Calculated properties

With EAM (force field), we obtain for Fe2Co [P-3m1] (-1.5% biaxial strain in the (0001) plane) (remark: without LO-TO splitting) a highest optical phonon frequency at Γ of 310 cm⁻¹.